At the r2SCAN+rVV10 level, the reaction Ru(chd)(CO)3 → Ru(CO)3* + chd* (with further changes of bonds; Ru(chd)(CO)3 = tricarbonyl(1,3-cyclohexadiene)ruthenium) on bare C54-phase TiSi<sub>2</sub>(001) (1.57 nm² supercell) (remark: this method missed its lab check on barriers; a lower path may exist; other bonds change too; the slab has a lower form) shows a transition-state energy (relative to the separated reactants) of -2.49 eV.
At the optB88-vdW//r2SCAN+rVV10 level, the reaction O-H* + Ru(tmm)(CO)3 → O-Ru(CO)3(tmm·H)* (Ru(tmm)(CO)3 = tricarbonyl(trimethylenemethane)ruthenium) at a full inhibitor layer of butylphosphonic acid (bound by BuPO3H2 + OH* → PC4H10O3* + H2O; 3.4 per nm²), less one molecule per cell, on a-SiO<sub>2</sub> (4.1 OH/nm²) (1.45 nm² supercell) (remark: not checked against measurements; one patch of a glass that a learned potential made; the slab has a lower form) shows a transition-state energy (relative to the separated reactants) of 0.74 eV, an activation barrier (from the adsorbed state) of 1.69 eV, a shift of the transition-state energy by the inhibitor (inhibited less uninhibited surface, each at its best site) of 0.84 eV and a reaction energy (from the separated reactants to the adsorbed products) of -0.19 eV.